Computed values

| crystal | system | method | remark | result |
|---|---|---|---|---|
| Sc- and Ta-codoped o-Hf₀.₅Zr₀.₅O₂ (Pca2₁), Sc at 6.25% and Ta at 6.25% of the cation sublattice | zero stress, one Hf₁₄Zr₁₄Sc₂Ta₂O₆₄ SQS supercell, coherent switching, oxygen moving across the cation planes, Pbcm pathway | LDA | not checked against measurements | transition-state energy for polarization switching, relative to the initial polar state 144.4 meV per formula unit; energy difference between the reversed and initial states at fixed dopant positions 0.5 meV per formula unit; Psp (half the switching charge along c) 67.0 μC cm⁻² |
| amorphous SrTiO₃ network | reaction Ti-O + H2O → Ti-OH + H-O of one molecule with one Ti-O bond, single representative site, bond length 1.83 Å, nearest neighbors 5 O for the attacked Ti and 2 Ti and 2 Sr for the leaving O, whose other bonds lie at 90°, 94° and 129° to the breaking bond | PBE0-D3(BJ) on r2SCAN+rVV10 geometries | barely checked against measurements; a learned potential made the glass; other bonds change too; probably about 0.2 eV too low, to judge by coupled cluster on molecules; the search is unsure in glasses with a metal; the attacked bond doesn't fully break | barrier height ΔE‡ relative to the infinitely separated molecule and glass 0.84 eV |
| a-SiCN:H with 21 at.% H (modeled as Si₄₆N₃₂C₂₆H₂₈) | reaction Si-N + HF → Si-F + H-N of one molecule with one Si-N bond, at one Si–N bond (1.81 Å) chosen for its low-lying transition state, where the attacked Si has 2 N and 2 C neighbors and the leaving N has 3 Si, at 95° and 130° to the bond | PBE0-D3(BJ) on r2SCAN+rVV10 geometries | the same calculation in r2SCAN+rVV10 missed its lab check on reaction energies; the glass is a bond-switching model; this glass's gap and easiest reactions may be those of defects | ΔEr with respect to the isolated gas molecule and the empty glass host (exothermic if < 0) -1.18 eV |
| Zn in place of one Al atom 4.2 Å below the Al/Ni-terminated NiAl(110) surface | - | rev-vdW-DF2 | - | Δz of Zn from the topmost clean-surface atoms (positive outward) -4.17 Å; distance of Zn from the ideal lattice position 0.00 Å; d_min(Zn–Ni) 2.51 Å; d_min(Zn–Al) 2.86 Å; q_Bader(Zn) 0.12 e; largest host-lattice atomic displacement u_max 0.03 Å |